DFT results

| Formula | Space group | Functional | Result |
|---|---|---|---|
| Cl₆CsNbTl | C2/c, monoclinic | r2SCAN+rVV10 | average on-site plus induced spin moment μ_s per Nb 1 μB |
| PdSb₃Zr₂ | P-4m2, tetragonal | r²SCAN | ħω_p 3.81 eV; rms electron group velocity at E_F 5.26 ×10⁵ m/s; product of resistivity and mean free path 20.4 ×10⁻¹⁶ Ω m²; smallest intraband plasma frequency 1.50 eV; largest principal plasma frequency 4.54 eV; electrical resistivity times electron mean free path (ρ·λ) for transport along the best axis 14.9 ×10⁻¹⁶ Ω m² |